Nb3VMn4 (P4/mmm) | DFT-r2SCAN | incompressibility 144 GPa
CsBaVS4 (Pnma, #62) | r2SCAN+rVV10 | incompressibility 27 GPa
LaIrAs (I41md) | DFT-r2SCAN | incompressibility 125 GPa
In3Te4 (R-3m, #166) | r2SCAN+rVV10 | incompressibility 34 GPa
Cu4AgIn (F-43m) | DFT-r2SCAN | incompressibility 124 GPa
Sc6Co5Cu (Immm) | DFT-r2SCAN | incompressibility 96 GPa
LaNi5B2 (Immm) | DFT-r2SCAN | incompressibility 167 GPa
copper trifluoride (CuF3) (P6322, #182) | DFT-r2SCAN | incompressibility 95 GPa
Rb2UOs3O12 (C2) | DFT-r2SCAN | incompressibility 108 GPa
Cr2FeC (Pnma, #62) | DFT-r2SCAN | incompressibility 152 GPa
ThSiTe (I4/mmm, #139) | r2SCAN+rVV10 | incompressibility 81 GPa
elemental silicon clathrate IV | DFT-r2SCAN | incompressibility 79 GPa [measured: Si (diamond, Fd-3m): bulk modulus = 98 GPa]
Pd5Sb (Cmmm, #65) | DFT-r2SCAN | incompressibility 170 GPa
La8InBi5 (I-4, #82) | r2SCAN+rVV10 | incompressibility 52 GPa
MnTiSnO6 (P42nm, #102) | r2SCAN+U | incompressibility 226 GPa
Cr2Ni3Rh3 (Pmmm, #47) | DFT-r2SCAN | incompressibility 202 GPa
TiPtCu2 (P21/m, #11) | DFT-r2SCAN | incompressibility 174 GPa
scandium monotelluride (ScTe) (P-6m2, #187) | r2SCAN+rVV10 | incompressibility 68 GPa
CsAgTeS3 (P21/c, #14) | r2SCAN+rVV10 | incompressibility 20 GPa
Sc2MoNi9 (P4/mmm, #123) | DFT-r2SCAN | incompressibility 186 GPa
MnZrSe4 (C2/m, #12) | r2SCAN+rVV10 | incompressibility 33 GPa
Ca8Mg2Ga (C2/m) | DFT-r2SCAN | incompressibility 23 GPa
HfTiAu4 (P4/mmm, #123) | DFT-r2SCAN | incompressibility 162 GPa
Pd2CuAu (P4/mmm, #123) | DFT-r2SCAN | incompressibility 170 GPa
Ba2MgPt2Sn3 (Cm, #8) | DFT-r2SCAN | incompressibility 54 GPa
Fe3Co4Al (P4/mmm, #123) | DFT-r2SCAN | incompressibility 203 GPa
InSnSb (P3m1, #156) | r2SCAN+rVV10 | incompressibility 42 GPa
Ba2NbO3N (Cmcm, #63) | DFT-r2SCAN | incompressibility 113 GPa
Zr4GaGe (I422, #97) | DFT-r2SCAN | incompressibility 119 GPa
CuAuAl2O4 (P-6m2, #187) | DFT-r2SCAN | incompressibility 192 GPa
quadruple perovskite NdCu3Ru4O12 | DFT-r2SCAN | incompressibility 237 GPa
Co3Te2Se2 (C2/m) | DFT-r2SCAN | incompressibility 74 GPa